Simulation summary

At the HSE06 level, an As atom (bonded to 1 H at 1.51 Å, 1 As at 2.44 Å, 1 Ga at 2.50 Å and 1 In at 2.71 Å; bonded to the added H; 1.4 Å into the In0.5Ga0.5As from the interface) at a regular As-As bond with added 2 H (charge +2; 1.1 Å into the In0.5Ga0.5As from the interface) in a stack of Al2O3/As-terminated In0.5Ga0.5As(001) (remark: one small model of the interface; the alloy is an ordered stand-in; atoms move off their sites) shows an IAO partial charge on As in the ground state of 0.12 e.
According to r²SCAN, a Zn atom (bonded to 4 O; to 5 O without the defect; 2.56 Å from the defect) at an O vacancy with one H 2.2 Å away (charge -1; as H on metal; the missing O was bonded to 1 Ga and 2 Zn; the metals nearest to the vacant site are In at 1.6 Å, In at 1.8 Å, Ga at 2.5 Å, Zn at 2.6 Å and Zn at 3.2 Å) in non-crystalline In–Ga–Zn oxide with [In]:[Ga]:[Zn] = 2:1:3 (remark: not checked against measurements; a learned potential made the glass; the structure isn't a minimum in HSE06; metals trap two of the electrons, and in HSE06 such forms are almost never as stable as charge +1; includes a lasting rearrangement of the glass; without the cell's charged background, about 0.2 eV higher per unit of positive charge; with the core hole its sign may differ) has a Zn 1s binding energy shift without final-state effects, relative to the Zn average in the defect-free film of 0.17 eV and an initial-state Zn 1s core-level shift (CLS) from the same atom's binding energy in the pristine structure of 0.28 eV.
At the r2SCAN+rVV10 level, a short-circuited ZrB2(0001)/Hf0.5Zr0.5O2(001)/ZrB2(0001) capacitor with a polar Pca2_1 film and Zr-terminated electrodes (8 cation planes thick, ordered alloy, AlB2-type ZrB2 strained to fit the film, abrupt single-domain model, polarization counted from cubic fluorite, polarized from bottom to top, with one O moved from the film's outermost layer into the electrode at the bottom interface, one per 79 Å², neutral cell) (remark: this method missed its lab check; the film became distorted at an interface) shows an E(O moved into electrode) − E(O on its original site) of 7.97 eV.
At the r2SCAN + one-dimensional multiphonon theory with HSE06 coupling level, nitrogen replacing oxygen neighboring lithium replacing zinc in InGaZnO4 (P2/m, No. 10) (cation-ordered structure, O site coordinated by 2 Ga + 2 Zn, average distance 1.99 Å, total magnetic moment 1 μB for q = +3 and 2 μB for q = +2, metastable configuration for q = +2) (remark: one charge is never the lowest (negative U); from an extrapolated curve; near or past the s-wave limit, so it only shows fast capture; such values missed their lab check badly, and real capture can be far faster) shows a direct multiphonon electron capture cross-section at 300 K, charge state +3 of 3e-13 cm².
At the r²SCAN level, Sb-substituted ZnTe (F-43m, Te-site dopant fraction 6.25%, dopant concentration 1.1×10²¹ cm⁻³) (r2SCAN+rVV10 cell dimensions of the dopant-free crystal, periodic dopants in the neutral charge state, local point group -43m) (remark: not checked against measurements) shows a mean bond distance between the antimony atom and its first neighbours of 2.570 Å, a displacement Δr of Sb relative to the host lattice site of 0.00 Å and an average bond length of the replaced host atom before doping of 2.633 Å.
At the r2SCAN on r2SCAN+rVV10 geometries level, a C atom (in C2H5Zn; bonded to 2 H, C and Zn) of reacted ZnEt2 (split into C2H5Zn (on F) and C2H5 (on Al)) on AlN(0001) surface with three F atoms per four surface Al atoms (coverage 1.00 × 10¹⁴ cm⁻²) (remark: the slab has an unscreened polarization field; other products may be lower) shows a ground-state Bader charge of C of -0.28 e, a Bader charge on C in the core-hole state, including the charge of the hole of -1.15 e and a Bader electrons gained by the adsorbate upon core-hole creation (overestimates the charge transfer) of 0.14.
According to r2SCAN+rVV10, a free-standing (100) film of 7 cation layers cut from antipolar orthorhombic (Pbca) ZrO2 (indexed on a 10.1 × 5.3 × 5.1 Å cell, bare) (remark: not checked against measurements) has a magnitude of the out-of-plane cation off-centering relative to the anions at the slab center of 0.001 Å.
According to harmonic transition-state theory on RPBE//rev-vdW-DF2, CH3OH* decomposition to CH3O* and H* on the (0001) face of ruthenium carrying 2.5 acetylacetonate groups per square nanometer (1.59 nm² cell, acac: acetylacetonate) (remark: the reactant is unbound in this method, so this means little) has a 200 °C forward rate constant, log10(k/s⁻¹) of 3.2, a 300 °C forward rate constant, log10(k/s⁻¹) of 5.1 and a 400 °C forward rate constant, log10(k/s⁻¹) of 6.4.
At the r2SCAN on HSE06 geometries level, S on O's site next to S on O's site in beta-Ga2O3 (C2/m) (charge +1, spin 1/2, on the O site with 3 Ga at a mean 1.91 Å and the O site with 3 Ga at a mean 1.91 Å, about Ci symmetry, nucleus: Ga with 5 O at 1.93 to 2.09 Å and 1 S at 2.36 Å, 2.36 Å from the atom with the most spin, mean of 2 alike) (remark: this charge is never the stable one; the isotropic part lacks core polarization; in a test radical the isotropic part was over 25% off the all-electron value) shows an A_iso(⁶⁹Ga) of 206 MHz and an axial hyperfine coupling constant b of ⁶⁹Ga (with A∥ = a + 2b) of 15.7 MHz.
At the HSE06 on r2SCAN geometries level, a Zn atom (bonded to 4 O at 1.91 to 2.03 Å) in amorphous In-Zn mixed oxide with a molar In-to-Zn ratio of 2:1 (sample 6, generated by quenching, no defect introduced) (remark: such values missed their lab check; a learned potential made the glass; the sign means little, as η is near 1) shows a C_Q(⁶⁷Zn) of -17.9 MHz.
At the r2SCAN on r2SCAN+rVV10 geometries level, a C atom (in CH3O3S, which has no bond to the surface; bonded to 3 H and S) of reacted MeSO3H (split into CH3O3S (with no bond to the surface) and H (on N)) on (111) surface of TiN with a full NH overlayer where the next nitrogen layer would lie (coverage 1.08 × 10¹⁴ cm⁻²) (remark: an idealized termination; other products may be lower) shows a ground-state Bader charge of C of -0.15 e.
According to HSE06, interstitial hydrogen in amorphous indium magnesium oxide (In:Mg = 5:1) (mean over 6 sites with 3 In around the hydroxyl's O) (remark: a learned potential made the glass; not checked against measurements) has a minimum single-hop proton migration barrier to another O, q = +1 of 0.64 eV.
At the HISS level, V_Ga near the interface of pseudomorphic Al0.5Ga0.5N on GaN(0001) (interface 1: Ga-polar GaN(0001) against Al0.5Ga0.5N, site 3.6 Å into GaN with 4 N neighbours) (remark: one site in one model; a metastable level in HSE06; the defect moves or rebonds away from this site; the same calculation in HSE06 missed its lab check) shows a +3/+2 CTL relative to the GaN VBM of 1.40 eV.
At the LDA on r2SCAN+rVV10 geometries level, an isolated ZnO(0001) slab of 6 cation planes built from the P6_3mc wurtzite phase (2×2 slab, positive and negative faces covered with OH⁻ and H⁺, respectively, at 3 per 36 Å² each) (remark: not checked against measurements; unsure, as the film's gap is nearly or fully closed in r2SCAN+rVV10; includes the effect of the field from its faces' net charge) shows a surface excess energy per unit area relative to the parent crystal and gaseous H2O at 0 K, averaged over both sides of 0.752 J/m² and an E_rel (refs. bulk P63mc WZ and free H2O, 0 K) of 141.4 meV per cation.
According to harmonic transition-state theory on optB88-vdW//rev-vdW-DF2, the fragmentation of adsorbed CH2C(CH2)N into CH2CN and CH2 adspecies on Al-terminated NiAl(100) (remark: the same calculation in rev-vdW-DF2 missed its lab check on barriers) has a 200 °C forward rate constant, log10(k/s⁻¹) of -10.9, a 300 °C forward rate constant, log10(k/s⁻¹) of -6.5, a 400 °C forward rate constant, log10(k/s⁻¹) of -3.4 and a log₁₀(k_−1/s⁻¹), reverse step, per site with θ = 1 for each reacting adsorbate, T = 300 °C of -3.3.
At the r2SCAN+rVV10 level, the reaction Si-O + HCl → Si-Cl + H-O of one molecule with one Si-O bond in Hf2Si2O5N2 (amorphous) (mean of representative bonds, n = 3) (remark: this method missed its lab check on reaction energies; a learned potential made the glass; the search is unsure in glasses with a metal; many such bonds gave no path; at some sites the attacked bond doesn't fully break) shows an energy of reaction from the separated gas molecule and glass, negative when energetically favored of 2.08 eV.
At the PBE0-D3(BJ)/SMD//B3LYP-D4 level, the aqueous cleavage of the Si-Sb bond of SiH2(OH)-SbH2 (a cluster model of antimony-doped silicon) by acid hydrolysis with H3O⁺ (3 further explicit waters, etchant at 1 mol/L, associative path) (remark: this method missed its lab check; probably too high, as the hydronium must stay beside the bond) shows a G(reactant complex) − G(separated reactants) at 25 °C of 25.8 kJ mol⁻¹, a G(TS1) − G(separated reactants), 2 H transfers, 25 °C of 100.4 kJ mol⁻¹, a free energy of INT1 (bond still intact) relative to isolated reactants at 25 °C of 86.1 kJ mol⁻¹, a relative Gibbs energy of the adduct INT2 (25 °C, separated reactants as zero) of 96.0 kJ mol⁻¹, a TS3 free energy vs. free reactants (H transfer with Si-Sb bond rupture, 25 °C) of 98.9 kJ mol⁻¹ and a Gibbs free energy of the product complex relative to the separated reactants at 25 °C of -26.4 kJ mol⁻¹.
According to r²SCAN, Se_Ge at the 90° Shockley partial in Ge (Fd-3m, No. 227) (Burgers vector 1/6⟨112⟩, line along ⟨110⟩, glide plane (111), core structure: glide set, with the double-period reconstruction, one defect per 16.1 Å of line) (remark: this method missed its lab check in Si) has an E_b to the dislocation (E_b > 0 attractive), E_F − E_VBM = 0.02 eV of 0.90 eV and an E_b to the dislocation (E_b > 0 attractive), E_F − E_VBM = 0.24 eV of 1.20 eV.
According to RPBE//r2SCAN+rVV10, the reaction O-SiCl3* + H2 → O-SiHCl2* + HCl (co-reactant's ligand exchange; following O-H* + SiCl4 → O-SiCl3* + HCl; the grafted Si is bonded to one O of the surface) on low-cristobalite SiO2(101) carrying 4.9 single (Q³) SiOH groups per 100 Å² (simulation box cross-sectional area: 1.63 nm2) (remark: r2SCAN+rVV10 missed its lab check on barriers) has an activation energy from the adsorbed state of 2.24 eV, an E_TS relative to the separated reactants of 2.31 eV, a transition-state energy relative to the adsorbed products of 1.61 eV and a maximum rise in energy from any state to a later one on the full reaction and desorption profile of 2.31 eV.
At the r²SCAN level, an In atom (bonded to 4 O; to 5 O without the defect; 2.72 Å from the defect) at an O vacancy (charge 0; the missing O was bonded to 2 In and 2 Ga; nearest metals Ga at 1.7 Å, In at 1.9 Å, Ga at 2.6 Å, In at 2.7 Å and Ga at 3.6 Å) in non-crystalline In–Ga–Zn oxide with [In]:[Ga]:[Zn] = 2:3:1 (remark: such values missed their lab check, which had only other elements; a learned potential made the glass) shows a quadrupole coupling constant C_Q of ¹¹⁵In of 277 MHz and a quadrupole asymmetry parameter η of 0.36.
At the HSE06 on r2SCAN+rVV10 geometries level, the tetragonal (P42/nmc) phase of ZrO2 with cation-site Nb on 6.25% of cation sites and anion-site N on 3.12% of anion sites (0 GPa, Zr30Nb2O62N2 quasirandom supercell, single configuration) (remark: not checked against measurements) shows a HOMO offset relative to the polar orthorhombic Pca2_1 phase, with levels aligned at the anions of -0.08 eV and a CBM position referenced to the CBM of the polar Pca21 phase, using anion alignment of 0.17 eV.
According to transition-state theory with Eckart tunneling on ωB97M-V//ωB97X-D3(BJ), the exchange reaction Sn(CH3)4(g) + Zn(C2H5)2(g) → Sn(C2H5)(CH3)3(g) + Zn(C2H5)(CH3)(g) (remark: not checked against measurements) has a common logarithm of the limiting high-pressure reaction probability per collision at 100 °C of -24.6, a common logarithm of the limiting high-pressure reaction probability per collision at 200 °C of -20.7, a common logarithm of the limiting high-pressure reaction probability per collision at 300 °C of -18.1 and a common logarithm of the limiting high-pressure reaction probability per collision at 400 °C of -16.3.
According to LAK on r2SCAN geometries, an In atom (bonded to 6 O; 3.49 Å from the defect) at an O vacancy (charge +2; the missing O was bonded to 2 In and 2 Zn; nearest metals In at 2.1 Å, In at 2.2 Å, Zn at 2.4 Å, Zn at 2.7 Å and Zn at 3.3 Å) in amorphous In-Zn oxide (In:Zn = 1:1) (remark: such values missed their lab check, which had only other elements; a learned potential made the glass) has a quadrupole coupling constant C_Q of ¹¹⁵In of -147 MHz.
According to GGA-PBEsol, ZnTe (F-43m) (in tension along [100], other stresses relaxed) (remark: not checked against measurements; in r2SCAN an instability sets in before the peak) has an ε_eng at peak tensile stress of 37.5 %.
According to BEEF-vdW on rescaled rev-vdW-DF2 geometries, the Al-terminated θ-CuAl2(001) surface with one Al atom at 2.3 Å depth replaced by Nb (remark: the same calculation in rev-vdW-DF2 missed its lab check on pure metals) has a substitution energy E_sub (Nb on the Al site, elemental solid reference states) of 0.39 eV and a ΔE_seg (this site minus the equivalent site at 4.7 Å depth) of 0.22 eV.
At the PBEsol on r2SCAN geometries level, Si on Hf's site (3.1 Å into the monoclinic HfO2(010) from the electrode's outer plane; nearest its centre are Si at 0.0 Å, O at 1.6 Å and O at 1.6 Å) in a stack of monoclinic HfO2(010) sandwiched between TiN(001) electrodes (remark: atoms' shifts narrowly missed their lab check; one small model of the interface; the stack has a lower, rebuilt form; includes a wider rearrangement of the stack) shows a defect-induced O 1s core-level binding energy shift (initial-state approximation, single atom at 1.6 Å from the defect centre, lower-valued of 2 groups there) of 0.46 eV, an initial-state contribution to the defect-induced O 1s binding-energy shift ΔE_B of an individual atom 1.6 Å from the defect center (algebraically higher of 2 distinct shifts at that distance) of 0.65 eV, a defect-induced O 1s core-level binding energy shift (initial-state approximation, single atom at 1.7 Å from the defect centre, lower-valued of 2 groups there) of 0.54 eV, an initial-state contribution to the defect-induced O 1s binding-energy shift ΔE_B of an individual atom 1.7 Å from the defect center (algebraically higher of 2 distinct shifts at that distance) of 0.61 eV, a defect-induced initial-state O 1s core-level shift for one atom 2.8 Å from the defect center of -0.04 eV and a defect-induced initial-state Hf 4f core-level shift for one atom 3.2 Å from the defect center of 0.66 eV.
According to PBEsol ΔSCF on r2SCAN+rVV10 geometries, a surface Hf atom (bonded to 6 O, and to Cl of the adsorbate; 2.0 Å below the adsorbate-free surface's top heavy atom; one of 3 alike) beside the adsorbed product of the step O-H* + WCl5 → O-WCl4* + HCl on hydroxylated monoclinic HfO2(-111), with 2.3 terminal OH and 2.3 bridging OH per nm² (coverage 0.76 per nm²) (remark: its lab check passed, but had no case like this; its calibration, in a metal, may not carry over; the product may have lower forms; less sure for a transition metal in a compound) has an E_B(Hf 4f7/2) (adsorbate-free surface E_vac = 0, calibrated to one experimental line) of 21.09 eV.
According to binary-encounter-Bethe (BEB) theory on G0W0 levels//ωB97X-D3(BJ), gaseous AlH(AsH3) (name: (arsine)hydridoaluminium) (remark: not checked against measurements) has a total ionization cross section at an incident electron energy of 8 eV of 0.224 Å², a total ionization cross section at an incident electron energy of 10 eV of 1.21 Å², a total ionization cross section at an incident electron energy of 12 eV of 2.37 Å², a total ionization cross section at an incident electron energy of 15 eV of 4.15 Å², a total ionization cross section at an incident electron energy of 20 eV of 6.82 Å² and a total ionization cross section at an incident electron energy of 30 eV of 9.56 Å².
At the HSE06 ΔSCF on r2SCAN+rVV10 geometries level, an N atom (in N2, which has no bond to the surface; bonded to N; one of 2 alike) of reacted N2O (split into N2 (with no bond to the surface) and O (on Si)) on Si(100)-(2×1), with one NH2 and one H on each dimer, and every NH2 on the same side of the row (coverage 0.85 per nm²) (remark: not checked against measurements; other products may be lower; less sure, as electrons probably drifted into a level that the hole pulls down; a charge-transfer final state, so the main line may lie higher) shows a N 1s binding energy minus that of N bonded to N in gaseous N2O of -2.68 eV.
At the LDA level, tetragonal (P42/nmc) ZrO2 co-doped with 9.38 at.% Ga and 9.38 at.% V (cation basis) (0 GPa, Zr26Ga3V3O64 quasirandom supercell, single configuration) (remark: not checked against measurements; the tetragonal cell is distorted, and is tetragonal only on average) shows a mean electronic dielectric constant of 5.71.
According to BEEF-vdW on rescaled rev-vdW-DF2 geometries, migration of the O atom deeper into Pd at its (111) surface (most weakly bound O adatom at a coverage of 5.0 atoms/nm² (3 per cell), the rest remaining adsorbed, from its most stable surface site to its most stable subsurface site within 2.15 Å of the surface) (remark: not checked against measurements) has a ZPE-uncorrected overall barrier of 0.93 eV.
At the ωB97M-V/C-PCM//B3LYP-D4 level, the aqueous-phase attack of the H2PO4⁻ ion that cleaves the Si–N bond of Si(NHSiH3)2(NH2)-NHSiH3 (a cluster representing silicon nitride) (3 additional explicit H₂O, etchant at 1 mol L⁻¹, associative reaction path) (remark: this method missed its lab check; ωB97M-V's Si-N barriers are far below those from measured etch rates) shows a Δ‡G at 25 °C (greatest increase from the reactants or any preceding local minimum) of 50.7 kJ mol⁻¹ and a log₁₀(k_TST/s⁻¹) per bond (25 °C, [etchant] = 1 M) of 3.9.